Ge on the Ga site (site 1 of 2) in Ga$_{3}$AlAs$_{4}$ [P-4m2, No. 115] (biaxial ε$_{∥}$ = +1% on (001), doping level 1/12) was studied in GGA-PBEsol, where its ΔE$_{sub}$ equals 1.18 eV. Sn substituting for Al (site 2 of 4) in Al4Te2SeS [P3m1] (1 in 16) was studied in MACE-MPA-0+D3(BJ) (machine-learned potential), where its ΔE$_{sub}$ equals 0.69 eV. In on the Sn site (next to 4 S and 2 Te) in Sn$_{2}$S$_{3}$Te [Ima2, No. 46] (on 1 of 8 sublattice sites) was studied in vdW-DF-cx (remark: doubtful: it includes the strain energy of another functional's geometry), where its ΔE$_{sub}$ equals -0.24 eV. In on the Si site in LuRu$_{2}$Si$_{2}$ [I4/mmm, No. 139] (on 1 of 10 sublattice sites) was studied in GGA-PBE, where its ΔE$_{sub}$ equals 2.76 eV. Zr on the Ti site (site 1 of 2) in TiSi$_{2}$C$_{3}$ [P3m1, No. 156] (on 1 of 8 sublattice sites) was studied in GGA-PBEsol, where its ΔE$_{sub}$ equals 0.65 eV. Within rev-vdW-DF2, Ga substituting for W in TaWTe4 [P-6m2] (1 in 4) is found to have a ΔE$_{sub}$ of 1.66 eV. P on the S site in erlichmanite (osmium disulfide) (on 1 of 32 sublattice sites) was studied in GGA-PBEsol, where its ΔE$_{sub}$ equals 0.76 eV. Mg on the In site (site 2 of 2) in In$_{5}$GaN$_{6}$ [P31m, No. 157] (on 1 of 15 sublattice sites) was studied in MACE-MPA-0 (machine-learned potential), where its ΔE$_{sub}$ equals -1.41 eV. Cu on the Mg site in MgZnO$_{2}$ [P-4m2, No. 115] (on 1 of 8 sublattice sites) was studied in MACE-MPA-0+D3(BJ) (machine-learned potential), where its ΔE$_{sub}$ equals 4.91 eV. Mg on the Ca site in novgorodovaite (CaCH$_{2}$O$_{3}$Cl) (on 1 of 4 sublattice sites) was studied in vdW-DF-cx (remark: doubtful: it includes the strain energy of another functional's geometry), where its ΔE$_{sub}$ equals 2.07 eV. S on the N site in CrN (chromium mononitride) [I4/mmm, No. 139] (on 1 of 16 sublattice sites) was studied in GGA-PBE, where its ΔE$_{sub}$ equals 1.99 eV. Within r²SCAN, Mg on the Sn site (site 5 of 6) in Sn$_{6}$Ge$_{3}$Si$_{5}$ [P1, No. 1] (on 1 of 12 sublattice sites) (remark: doubtful) is found to have a ΔE$_{sub}$ of 0.55 eV. C on the N site (site 2 of 2) in BN (boron nitride) [P-6m2, No. 187] (on 1 of 18 sublattice sites) was studied in DFT-LDA (remark: doubtful: it includes the strain energy of another functional's geometry), where its ΔE$_{sub}$ equals 5.51 eV. Sb on the Si site (site 3 of 4) in GeSi$_{4}$ [R-3m, No. 166] (on 1 of 32 sublattice sites) was studied in r²SCAN, where its ΔE$_{sub}$ equals 1.08 eV. Within MACE-MPA-0 (machine-learned potential), Mg on the In site (next to 4 P) in In$_{2}$Al$_{3}$P$_{4}$As [R3m, No. 160] (on 1 of 8 sublattice sites) is found to have a ΔE$_{sub}$ of -0.59 eV. Within GGA-PBEsol, As on the O site in perovskite potassium tantalum oxide (on 1 of 24 sublattice sites) is found to have a ΔE$_{sub}$ of 8.72 eV. Zr on the Nb site (site 1 of 2) in Nb$_{3}$Sb [P4$_{2}$/mmc, No. 131] (biaxial ε$_{∥}$ = -2.4% on (001), doping level 1/24) was studied in DFT-LDA, where its ΔE$_{sub}$ equals 0.19 eV. Ge on the Si site in Li$_{2}$Si [R-3m, No. 166] (on 1 of 8 sublattice sites) was studied in SevenNet-l3i5 (machine-learned potential), where its ΔE$_{sub}$ equals -0.22 eV. Cd substituting for Ga in YGa2 [P6/mmm] (1 in 16) was studied in SevenNet-l3i5 (machine-learned potential) (remark: doubtful: it relaxed to a cell whose proportions differ from the given one's by over 8%), where its ΔE$_{sub}$ equals 0.78 eV. Within GGA-PBEsol, La substituting for Y in YSb [F-43m] (1 in 16) is found to have a ΔE$_{sub}$ of -0.10 eV. Within vdW-DF-C09, As substituting for Se in trigonal Se [P3121] (1 in 27) (remark: doubtful: it includes the strain energy of another functional's geometry) is found to have a ΔE$_{sub}$ of 0.12 eV. Ir substituting for Pt in CoPtNiAl3 [C2/m] (1 in 4) was studied in GGA-PBE, where its ΔE$_{sub}$ equals 0.13 eV. Zn on the Co site (site 2 of 2) in Co$_{3}$NiSi$_{8}$ [Pmmm, No. 47] (on 1 of 6 sublattice sites) was studied in GGA-PBE (remark: doubtful: it includes the strain energy of another functional's geometry), where its ΔE$_{sub}$ equals 2.67 eV. Y on the Zr site (site 2 of 2) in HfZr$_{3}$O$_{8}$ [Amm2, No. 38] (on 1 of 6 sublattice sites) was studied in rVV10 (remark: doubtful: it includes the strain energy of another functional's geometry), where its ΔE$_{sub}$ equals 1.93 eV. Sb substituting for Sn in Co3InSnS2 [R-3m] (1 in 4) was studied in GGA-PBEsol, where its ΔE$_{sub}$ equals 0.35 eV. Within GGA-PBE, a Ge substitutional on As (Ge_As) in tetragonal Mg2AgCuAs2 [P-4m2] (substituted fraction x = 1/8) is found to have a ΔE$_{sub}$ of 0.57 eV. N on the Ge site in GeSi$_{3}$ [R-3m, No. 166] (on 1 of 8 sublattice sites) was studied in MACE-MPA-0 (machine-learned potential), where its ΔE$_{sub}$ equals 0.85 eV. In substituting for Ge (site 2 of 2) in ScGe2SbTe5 [P3m1] (1 in 8) was studied in DFT-LDA (remark: doubtful: it includes the strain energy of another functional's geometry), where its ΔE$_{sub}$ equals -0.24 eV. Within SevenNet-0+D3(BJ) (machine-learned potential), Ga substituting for Si (site 1 of 2) in HfSiC2 [P3m1] (1 in 8) is found to have a ΔE$_{sub}$ of 2.06 eV. Within GGA-PBE, N on the Ge site in GeSi$_{11}$ [P3m1, No. 156] (on 1 of 4 sublattice sites) (remark: doubtful: it includes the strain energy of another functional's geometry) is found to have a ΔE$_{sub}$ of 1.29 eV. C on the N site in rock-salt hafnium mononitride [Fm-3m, No. 225] (on 1 of 27 sublattice sites) was studied in r²SCAN (remark: doubtful), where its ΔE$_{sub}$ equals 1.02 eV. Mg substituting for Al (next to 1 As and 3 P) in Ga3Al3P2As4 [P3m1] (1 in 9) was studied in PET-OMat-S (machine-learned potential), where its ΔE$_{sub}$ equals 0.38 eV.